Computed values

crystal; symmetry; system; method; remark; result; measured
Ni2Al; I4/mmm; on the lattice of Pt2Al; DFT-PBEsol; -; "softest optical mode frequency at q = 0 (negative if unstable) 95.32 1/cm; phonon-induced electrical resistivity parallel to the basal plane at 300 K 15.34 μΩ cm; ρ_c (phonon-limited, 300 K) 17.50 μΩ cm; EPC constant λ 0.315; electron MFP at 300 K 6.151 nm"; -
Sn4Ca2Se5S; Cmmm; -; PET-OMat-S (machine-learned potential); -; bulk modulus 49 GPa; -
SnRh3; I4/mmm; (100) biaxial strain, ε = -1%; DFT-PBEsol; without LO-TO splitting; maximum zone-center phonon frequency (no LO-TO splitting) 232 1/cm; -
SnGe2Pb2; Cm; -; PET-MAD-S 1.6 (machine-learned potential); -; softest optical mode frequency at q = 0 (negative if unstable) 21.44 1/cm; -
La3AsP; C2/m; -; DFT-PBEsol; -; "density of electronic states g(E) within roughly 0.4 eV on either side of the Fermi level 0.864 states/eV per atom; maximum zone-centre phonon frequency ω_max of the modelled cell 258.4 1/cm; energy of mixing ΔE_mix (reference states: La3P2 and La3As2, both in space group P-3m1) 2.561 meV atom⁻¹"; -
ZnAgCuGeS4; I-4; -; PBEsol+D3(BJ); -; "hole effective mass (harmonic mean over directions) 0.252 mₑ; maximum zone-centre phonon frequency ω_max of the modelled cell 384.6 1/cm"; -
AgZn4Al2; C2/m; -; DFT-PBEsol; -; softest optical mode frequency at q = 0 (negative if unstable) -38.81 1/cm; -
SnZnGa2N4; Pm; -; DFT-PBEsol; -; bulk modulus 164 GPa; -
PbMg2S3; P-3m1; (0001) biaxial strain, ε = +2%; M05; -; calculated minimum direct band gap 3.134 eV; -
white tin (Sn); -; (100) biaxial strain, ε = +0.8%; DFT-HSE06; without LO-TO splitting; maximum zone-center phonon frequency (no LO-TO splitting) 130 1/cm; Sn (β-Sn, I41/amd): highest zone-centre phonon = 126.6 cm⁻¹ (Γ5 mode, zero-pressure value of fit to pressure data, Raman spectroscopy)
Tl3YLa2Se6; C2/m; -; DFT-HSE06; doubtful: it includes the strain energy of another functional's geometry; energy of mixing ΔE_mix (reference states: LaTlSe2 and YTlSe2, both in space group R-3m) 4.436 meV atom⁻¹; -
Cu2TlKCl4; I222; -; DFT-PBEsol; -; Debye temperature from elastic constants 132.7 K; -
ordered In0.25Al0.75P; Cm; -; DFT-HSE06; -; cell volume per atom 21.7 Å^3/atom; -
AlHfSr2O6; Fm-3m; -; HSE12+SOC; -; density of electronic states g(E) within roughly 0.2 eV on either side of the Fermi level 0.345 states/eV per atom; -
NbS2; R-3m; -1.5% biaxial strain in the (0001) plane; DFT (LDA); -; softest optical mode frequency at q = 0 (negative if unstable) 239.7 1/cm; -
WMoO4Cl4; Pm; -; DFT-r2SCAN; doubtful: it includes the strain energy of another functional's geometry; energy of mixing ΔE_mix (reference states: WO2Cl2 and MoO2Cl2, both in space group Pmc21) 2.834 meV atom⁻¹; -
MgZn2In2Se6; P1; -; DFT-PBEsol; -; "Hill shear modulus 18.26 GPa; VRH Young's modulus 47.20 GPa; maximum zone-centre phonon frequency ω_max of the modelled cell 311.3 1/cm; energy of mixing ΔE_mix (reference states: Zn3In2Se6 and Mg3In2Se6, both in space group R3) 1.085 meV atom⁻¹; ν_VRH 0.292; polycrystalline P-wave velocity 3.517 km/s"; -
Ca3Na3P2Sb; P-62m; -; AM05; -; cell volume per atom 24.3 Å^3/atom; -
Nb2W2Si3Ge; Pm; -; DFT-r2SCAN; -; average Nb-site bond length (12 nearest neighbors) 2.882 Å; -
As3PO4F4; P1; -; optB86b-vdW; doubtful: it includes the strain energy of another functional's geometry; energy of mixing ΔE_mix (reference states: AsOF and POF, both in space group Cc) -1.118 meV atom⁻¹; -
PbBiVO5; P-1; -; DFT (LDA); -; calculated electronic band gap 2.77 eV; -
InCu4Sc; F-43m; +1.6% [001] uniaxial strain; DFT-PBEsol; -; softest optical mode frequency at q = 0 (negative if unstable) 102.6 1/cm; -
In8Bi2NiCu; I4/mmm; -; WC; -; cell volume per atom 25.5 Å^3/atom; -
W2IrNi; Pmm2; +3% uniaxial strain along [100], other dimensions held; BEEF-vdW; -; "density of electronic states g(E) within roughly 0.2 eV on either side of the Fermi level 0.692 states/eV per atom; Fermi-surface average of v_F 4.000 10⁵ m/s; total energy per atom referenced to zero strain 19.38 meV atom⁻¹; uniaxial normal stress (compression negative) 13.92 GPa"; -
Pt2K4S2TeSe; Cm; -; PET-OMAD-S (machine-learned potential); -; formation energy -0.88 eV/atom; -
CoBa2Si; R3m; -; DFT-r2SCAN; -; calculated electronic band gap 0.00 eV; -
SnCaTe2; P4/mmm; -; DFT-PBEsol; -; "Hill shear modulus 24.67 GPa; VRH Young's modulus 62.43 GPa; second-order elastic constant C11 78.43 GPa; second-order elastic constant C12 43.62 GPa; second-order elastic constant C13 9.87 GPa"; -
CsSbCl6; R-3; under biaxial strain of +2.4% in the (0001) plane, other dimensions fixed; DFT-r2SCAN; -; "softest optical mode frequency at q = 0 (negative if unstable) 31.71 1/cm; average ε_∞ 2.757; long-wavelength refractive index n_∞ averaged over polarisation directions 1.660; linear birefringence (e-ray index minus o-ray index) 0.033"; -
Ga3CuSr; I4mm; -; DFT-HSE06; -; density of electronic states g(E) within roughly 0.2 eV on either side of the Fermi level 0.308 states/eV per atom; -
NbLaBa2O6; C2/m; -1% [010] uniaxial strain; DD-RSH-CAM+SOC; -; calculated minimum direct band gap 5.869 eV; -
Cu2MgPd3; P-3m1; -; DFT-r2SCAN; -; "density ρ 9.166 g/cc; average nearest-neighbor distance 2.627 Å; lattice constant a 2.807 Å; lattice parameter c 12.49 Å; average Mg-site bond length (12 nearest neighbors) 2.741 Å"; -
Ni2HfGe; P6_3/mmc; -; GAM; -; density of electronic states g(E) within roughly 0.2 eV on either side of the Fermi level 0.624 states/eV per atom; -